Calculations on a Zn atom (with a share of the trapped electrons; neighbours O at 1.92 and 2.06 Å; nearest metal Zn at 2.54 Å; 2.66 Å from the defect) at an O vacancy holding one H (charge -1; as H on metal; the missing O was bonded to 1 In and 3 Zn; nearest metals Zn at 2.2 Å, Zn at 2.2 Å, Zn at 2.2 Å, In at 2.3 Å and Zn at 2.7 Å) in amorphous In-Zn-O with In:Zn = 1:1 with DFT-r2SCAN (remark: such values missed their lab check; a learned potential made the glass; it may ionize in a larger cell; metals trap two of the electrons, and in HSE06 such forms are almost never as stable as charge +1) yield an electric quadrupole interaction constant C_Q(⁶⁷Zn) of 42.0 MHz and a quadrupole asymmetry parameter η of 0.47.
With DFT-HSE06, we obtain for a substitutional C dopant neighboring a substitutional Te dopant in c-elemental silicon (M_tot = 1 μ_B at q = +1, M_tot = 0 μ_B at q = 0) (remark: such values missed their lab check) a ΔE_rel at q = +1, initial geometry q = 0 of 0.12 eV, a mean number of phonons emitted (Huang–Rhys factor) on relaxing in charge state +1 from the charge 0 geometry of 3.4, an effective phonon energy ħΩ in charge state +1, along the +1/0 configuration coordinate of 34 meV, a ΔE_rel at q = 0, initial geometry q = +1 of 0.12 eV, a mean number of phonons emitted (Huang–Rhys factor) on relaxing in charge state 0 from the charge +1 geometry of 3.3 and an effective phonon energy ħΩ in charge state 0, along the +1/0 configuration coordinate of 36 meV.
With rev-vdW-DF2//r2SCAN+rVV10, we obtain for ZnEt2 adsorbed on fluorinated α-Al2O3(0001), with 5.1 terminal F and 5.1 bridging F per nm² (0.73 intact molecules per nm²) (remark: not checked against measurements; at best metastable, as a reacted form is lower in r2SCAN+rVV10; a bond of the surface opens) an energy of adsorption, negative when adsorption is favorable of -0.52 eV.
With HSE06-D3//r2SCAN+rVV10, we obtain for AsH3 adsorbed on bare hexagonal La2O3(0001) (coverage 0.83 per nm², intact) (remark: not checked against measurements) an energy of adsorption, negative when adsorption is favorable of -0.51 eV.
Calculations on the magnesium recoil atom in magnesia (MgO) in Fm-3m, No. 225 (6 O nearest neighbours, 184-atom supercell, 0 K) with r2SCAN molecular dynamics (remark: this method missed its lab check in oxides; the damage is inferred, as a replacement chain ran right across the periodic cell) yield an E_d,min for any persistent damage (lowest of 10 recoil directions) of 34.2 eV and a lowest TDE for a Frenkel defect, not necessarily of the recoiling atom, of 10 directions sampled of 34.2 eV.
With r2SCAN+rVV10//rev-vdW-DF2, we obtain for the reaction CHCHCC* → C2H2* + C2* on Al/Cu-terminated η2-CuAl(001) (axes b < c < a) (remark: not checked against measurements) a ΔE_rxn (species adsorbed separately) of 0.34 eV.
With LAK with a full core hole on r2SCAN geometries, we obtain for an O atom (neighbours Ga at 1.90 Å (which has 4 O), Zn at 1.95 Å (4 O), In at 2.18 Å (5 O), In at 2.36 Å (6 O); 2.63 Å from the defect) at an O vacancy (charge 0; the missing O was bonded to 1 In, 1 Ga and 2 Zn; nearest metals Ga at 1.5 Å, Zn at 1.5 Å, In at 2.2 Å, Zn at 2.5 Å and Zn at 3.6 Å) in amorphous InGaZnO4 (cooled at 3 K/ps) (1 eV broadening, energy scale calibrated to ZnO's measured peak) (remark: such values missed their lab check; a learned potential made the glass) an O K-edge onset energy (σ = 0.25 Mb) of 532.20 eV, a center of mass of the O K-edge XAS spectrum between 528 and 548 eV of 538.45 eV, an O K-edge XANES peak energy (peak 1 of 2) of 534.3 eV and an E_peak (O K-edge XAS, 2nd of 2 peaks) of 536.3 eV.
Calculations on the reaction As-As + HF → As-F + H-As of one molecule with one As-As bond in As2Se3 with an amorphous structure (at one 2.57 Å bond picked for a low transition state, with the attacked As bonded to 2 Se and 1 As, and the leaving As to 2 Se and 1 As at angles of 93° and 104° to the bond, before the molecule comes) with r2SCAN+rVV10 (remark: a learned potential made the glass) yield a Bader charge on the attacked As atom of 0.37 e and a net Bader charge on the departing As of 0.36 e.
With DFT-PBEsol, we obtain for fcc Rh symmetric tilt Σ5 (210)/[001] GB with Hf solute (one segregated atom for every 0.81 nm² of boundary) (remark: the same calculation in r2SCAN missed its lab check) an energy change on moving the solute from a substitutional site in bulk Rh to the most stable segregation site of -0.56 eV.
With DFT-r2SCAN, we obtain for a Ga atom (bonded to 4 O; 3.66 Å from the defect) at interstitial H (charge -1; as H on metal; nearest metals Ga at 1.6 Å, Ga at 2.0 Å, Ga at 3.1 Å, Ga at 3.6 Å and Ga at 3.6 Å) in glassy Ga2O3 (remark: such values missed their lab check; a learned potential made the glass; usually not the lowest form at this charge) a ⁷¹Ga quadrupolar coupling constant C_Q of 16.2 MHz and a quadrupole asymmetry parameter η of 0.17.
With ωB97M-V/SMD//B3LYP-D4, we obtain for the aqueous cleavage of the Si-O bond of Si(OSiH3)2(O⁻)-OSiH3 (a cluster model of SiO2 in an alkali) by F⁻ (3 extra explicit H2O, [etchant] = 1 M, associative pathway) (remark: this method missed its lab check; the change with temperature is unreliable; a structure keeps a stray imaginary mode; continuum solvation is poor at so high a charge) a ΔG‡ at 80 °C (maximum rise in G from the reactants or any prior minimum) of 87.6 kJ mol⁻¹ and a common logarithm of the transition-state theory (TST) rate per bond per second in 1 molar etchant at 80 °C of -0.1.
Calculations on P on Si's site next to interstitial H in α-quartz SiO2 in P3221 (net spin 1 μB at charge +1 and 0 μB at charge 0, in a metastable form at charge 0) with HISS (remark: it has rearranged away from the named sites; one charge is never the lowest (negative U)) yield a total mass-weighted distortion ΔQ (+1/0) of 3.15 amu^½ Å and a largest single-atom relaxation between charge states +1 and 0 of 0.74 angstrom.
With DFT-PBEsol, we obtain for Sb in the Σ5 (001) twist grain boundary of FCC Cu (one segregated atom for every 0.64 nm² of boundary) (remark: only its sign in r2SCAN was checked against measurements) a Rice-Wang ΔW_sep per solute, most favorable free-surface site on either side of the fracture (< 0 embrittling) of -1.13 eV.
Calculations on the gas-phase formation of Sc(CH3S)Br2 and HBr from ScBr3 and CH3SH by protonolysis with ωB97M-V//ωB97X-D3(BJ) (remark: this method missed its lab check on transition metals' reaction enthalpies) yield a ΔH_rxn at 298 K of 73.7 kJ mol⁻¹, a reaction free energy ΔG at 100 °C and 1 bar of 76.5 kJ mol⁻¹, a reaction free energy ΔG at 200 °C and 1 bar of 77.5 kJ mol⁻¹, a reaction free energy ΔG at 300 °C and 1 bar of 78.4 kJ mol⁻¹ and a reaction free energy ΔG at 400 °C and 1 bar of 79.2 kJ mol⁻¹.
Calculations on a 6-atom Zn cluster on bare β-Mo2N(001) (unreacted with the surface) with r2SCAN+rVV10 (remark: this method missed its lab check; the slab's magnetism may be an artefact) yield an E_upright/heaped − E_flat of 1.19 eV.
With DFT-r2SCAN, we obtain for a Re-for-Mo substitution neighboring a vacancy on the S sublattice in 2H-molybdenum(IV) sulfide (2H, expt. lattice, +1 charge state) (remark: such values missed their lab check, which had only other elements) a sulfur 2p initial-state core-level shift (CLS) in binding energy with respect to the pristine crystal, for the one atom with the lower value among 2 inequivalent types 2.5 Å from the center of the defect of 0.59 eV, a mean S 2p BE shift vs. defect-free bulk in the initial-state approximation (2 atoms 2.5 Å from the defect centre, higher-valued of 2 groups at this distance) of 0.65 eV, an initial-state E_B(defective) − E_B(pristine) for Mo 3d, averaged over 2 atoms 2.5 Å from the defect center of 0.51 eV, an initial-state S 2p core-level binding energy shift relative to the pristine crystal, averaged over 2 atoms at 3.3 Å from the defect center (lower value of 2 inequivalent site types at that distance) of 0.41 eV, a mean S 2p BE shift vs. defect-free bulk in the initial-state approximation (2 atoms 3.3 Å from the defect centre, higher-valued of 2 groups at this distance) of 0.71 eV and an initial-state E_B(defective) − E_B(pristine) for Mo 3d, averaged over 2 atoms 3.4 Å from the defect center of 0.48 eV.